First-principles data

1. IrCuK<sub>2</sub>H<sub>6</sub>(11-20) surface (P-3m1), 11.3 Å thick film: LDA electron affinity 2.33 eV
2. wurtzite-derived ZnSiN<sub>2</sub>, S substitutional on N (S<sub>N</sub>) (site 2 of 2), substituted fraction x = 1/16: HSE (remark: doubtful: it includes the strain energy of another functional's geometry) substitution energy 4.13 eV
3. VCaO<sub>3</sub>, (100) thin film, film thickness ~8 Å: GGA-PBEsol density of states within about 0.2 eV of the Fermi level 0.290 states/eV per atom, spin polarisation near the Fermi level 44.50 %, largest spin moment on one atom 0.869 μB
4. Pb<sub>3</sub>Ba (R-3m): PET-OMAD-S (machine-learned potential) volume 32.7 Å³/atom
5. Rb2TiBr4I2 (C2/m), (110) surface, 12.4 Å film: LDA electron affinity 4.86 eV
6. Mo<sub>3</sub>NbTi<sub>2</sub>N<sub>6</sub> (R3), B substitutional on N (B<sub>N</sub>) (site 1 of 2), substituted fraction x = 1/24: GGA-PBEsol substitution energy 2.29 eV
7. PdTi<sub>2</sub>ZrO (I4/mcm), neutral Zr-on-Ti antisite defect (Zr<sub>Ti</sub>), 30-atom simulation cell, with respect to the elemental phases: HSE (remark: doubtful: it includes the strain energy of another functional's geometry) defect formation energy 0.31 eV
8. Ni<sub>2</sub>Co (I4/mmm): GGA-PBEsol lattice constant a 2.439 Å, lattice constant c 10.45 Å